Simulation summary

According to SevenNet-l3i5+D3(BJ) (machine-learned potential), ordered SnS1.75Se0.25 [Pm] has a volume per atom of 23 A^3/atom.
According to r2SCAN, W2MoTi3Si3 [I4mm] has a volume per atom of 15 A^3/atom.
At the LAK level, InGaBi2 [R-3m] shows a mean density of states in a window of roughly ±0.2 eV centred on EF of 0.564 states/eV per atom and a ⟨vF⟩ of 9.606 10⁵ m/s.
According to PET-OMAD-S (machine-learned potential), BaAg2Se2 [I4/mmm] has a formation energy from the elements of -0.9 eV/atom.
At the GFN1-xTB (tight binding) level, ordered Ge0.2Si0.8C [R3m] (at 6 GPa) shows a mean density of states in a window of roughly ±0.2 eV centred on EF of 0.276 states/eV per atom.
According to LDA, ordered In0.5Ga0.5N [P3m1] (-1.5% biaxial strain in the (0001) plane) has a volume per atom of 13 A^3/atom.
At the PET-OMat-S (machine-learned potential) level, InGa2BN4 [P3m1] shows a volume per atom of 11 A^3/atom.
According to r2SCAN, HfTa2Nb2N5 [R3m] has a formation energy from the elements of -1.2 eV/atom.